{"formula": "Lu2HfIn5", "sg": "Cmmm", "xc": "optB88-vdW", "remark": "doubtful: it includes the strain energy of another functional's geometry", "ΔE_mix vs. Cmmm Lu₃In₅ and Cmmm Hf₃In₅ [meV per atom]": 11.06}